Calculated properties

| Compound | Space group | Case | Functional | Remark | Result |
|---|---|---|---|---|---|
| Hf$_{2}$Zr$_{4}$TiN$_{7}$ | Cm, monoclinic | neutral N vacancy defect (site 4 of 7), 42-site supercell | PBEsol | - | density of states within about 0.4 eV of the Fermi energy 0.345 states/eV per atom |
| Co$_{3}$CuAl$_{4}$ | P2/m, monoclinic | Pt substituting for Cu, 1/4 substitution | WC | - | density of states within about 0.4 eV of the Fermi energy 0.574 states/eV per atom |
| SrScP | P4/nmm, tetragonal | (100) facet, 10.4 Å thick | MS1 | - | density of states within about 0.2 eV of the Fermi energy 0.775 states/eV per atom |
| cubic dititanium carbide | - | As substituting for Ti, 1/32 substitution | PBEsol | - | density of states within about 0.4 eV of the Fermi energy 0.583 states/eV per atom |
| TaNb$_{2}$Mo$_{3}$ | Amm2, orthorhombic | - | PBEsol | - | B$_{0}$ 235 GPa |
| Be$_{6}$Nb$_{8}$V | Pm, monoclinic | large pair separation | PBEsol | - | density of states within about 0.4 eV of the Fermi energy 0.930 states/eV per atom; E$_{int}$ of the pair (< 0 for attraction) 0.195 eV |
| La$_{2}$IrPd$_{3}$Ga$_{4}$ | P$\bar{4}$m2, tetragonal | neutral Pd self-interstitial, 30-site supercell | r²SCAN | - | maximum change in position of a host atom 0.483 Å |
| Cu$_{2}$CrSnS$_{4}$ | P$\bar{4}$2m, tetragonal | - | r²SCAN | - | V/N 20 Å³/atom |
| AgBGeO4 | I-4 | - | PBEsol | - | second-order elastic constant C$_{33}$ 152.5 GPa; second-order elastic constant C$_{44}$ 35.87 GPa; Poisson's ratio (Voigt–Reuss–Hill average) 0.359; isotropic aggregate V$_{P}$ 5.856 km/s; aggregate shear-wave velocity V$_{S}$ 2.749 km/s; Debye temperature Θ$_{D}$ from the average sound velocity 404.1 K |
| Ir$_{7}$SbSi$_{10}$ | Cm, monoclinic | pair in the close arrangement | PBEsol | doubtful: the cells may differ in a second way, such as a distortion that only some of them made, so their differences needn't come from the stated change | density of states within about 0.4 eV of the Fermi energy 0.294 states/eV per atom |
| TaMo | P4/nmm, tetragonal | neutral Mo vacancy defect (14-fold site), 32-site supercell | r²SCAN | - | average nearest-neighbor outward relaxation at the defect site -0.017 Å; maximum change in position of a host atom 0.035 Å |
| Ir$_{4}$CuAl$_{5}$ | P4/mmm, tetragonal | - | PBEsol | - | B$_{0}$ 218 GPa |
| CrZrCN | R3m | - | r2SCAN-L | not the ground state | density of states within about 0.4 eV of the Fermi energy 0.349 states/eV per atom; spin polarization P close to the Fermi level 59.33 %; maximum spin magnetic moment on a single atom 2.601 μ_B |
| MoSTe | Pnma, orthorhombic | Sb substituting for S, 1/8 substitution | BEEF-vdW | doubtful: it includes the strain energy of another functional's geometry | ΔE$_{sub}$ 2.2 eV |
| TiMo$_{2}$Ga$_{2}$ | P4/mbm, tetragonal | (101) facet, 9.1 Å thick | PBEsol | doubtful: the cells may differ in a second way, such as a distortion that only some of them made, so their differences needn't come from the stated change | specific surface energy 2.4 J/m² |
| Sr$_{3}$Ti$_{2}$O$_{6}$ | I4/mmm, tetragonal | (101) facet, 7.6 Å thick | PBEsol+DMFT | - | long-time d-shell moment in the paramagnet (maximum over sites) 0.902 μ_B; max. instantaneous d moment 1.396 μ_B |
| TaV$_{2}$ Laves phase | Fd$\bar{3}$m, cubic | Mn substituting for Ta, 1/8 substitution | r2SCAN+rVV10 | - | density of states within about 0.4 eV of the Fermi energy 1.147 states/eV per atom; spin polarization P close to the Fermi level -7.94 %; cell spin magnetic moment 0.885 μ_B; maximum spin magnetic moment on a single atom 3.319 μ_B |
| CsKAl2Te4 | C2 | - | r²SCAN | - | Debye temperature Θ$_{D}$ from the average sound velocity 112.1 K |
| La3CrAl3Ge2 | P-62m | - | PBEsol | - | V/N 22 Å³/atom |
| tetragonal double perovskite Cs$_{2}$AgAuCl$_{6}$ | - | - | r²SCAN | - | hole effective mass m$_{h}$* harmonically averaged over directions 0.406 m_0 |
| Pd$_{4}$Te | P$\bar{4}$2$_{1}$c, tetragonal | (001) facet, 14.4 Å thick | r2SCAN+SOC | - | density of states within about 0.2 eV of the Fermi energy 0.599 states/eV per atom |
| MnCoSe$_{2}$ | P$\bar{4}$m2, tetragonal | - | rVV10 | doubtful | lowest zone-center optical phonon frequency (negative if imaginary) 106.2 cm-1 |
| TaPd$_{12}$Sn$_{3}$ | P4/mmm, tetragonal | Al substituting for Sn (site 2 of 2), 1/6 substitution | r²SCAN | - | density of states within about 0.4 eV of the Fermi energy 0.223 states/eV per atom |
| MgLa$_{2}$N$_{2}$ | I4/mmm, tetragonal | (100) facet, 9.3 Å thick | HISS+SOC | - | work function φ 2.5 eV |
| HfPd$_{5}$Cu$_{2}$ | C2/m, monoclinic | neutral Pd vacancy defect (next to 4 Hf and 8 Pd), 32-site supercell, all Δμ = 0 relative to the elemental phases | HSE06 | doubtful: it includes the strain energy of another functional's geometry | formation energy E$_{f}$ 2.3 eV |
| calcium nitride chloride | P6$_{3}$/mmc, hexagonal | (11$\bar{2}$0) facet, 5.4 Å thick | r2SCAN+D3(BJ) | doubtful: the result may owe much to the strain of another method's geometry | VBM depth below vacuum 3.1 eV |
| RhCoAl$_{2}$ | Fm$\bar{3}$m, cubic | neutral Rh-on-Co antisite, 32-site supercell, all Δμ = 0 relative to the elemental phases | r2SCAN+rVV10 | - | formation energy E$_{f}$ -1.3 eV |
| Cr$_{2}$Ir$_{3}$B$_{5}$ | Imm2, orthorhombic | neutral Ir vacancy defect (4-fold site), 50-site supercell, all Δμ = 0 relative to the elemental phases | PBEsol | - | formation energy E$_{f}$ 3.5 eV |
| HfZr$_{6}$In | P4/mmm, tetragonal | - | r²SCAN | - | lattice parameter a 4.475 Å; unit-cell edge length c 9.128 Å |
| CoRuAg3Cu3 | P2/m | - | vdW-DF2 | - | magnetic moment 0.2 μB/atom |
| kotulskite (palladium monotelluride) | P6$_{3}$/mmc, hexagonal | P substituting for Te, 1/16 substitution | r²SCAN | - | density of states within about 0.4 eV of the Fermi energy 0.493 states/eV per atom |
| Ti$_{6}$GeSi$_{2}$ | P$\bar{6}$2m, hexagonal | (10$\bar{1}$0) facet, 5.9 Å thick | PBEsol | - | theoretical bandgap 0.0 eV |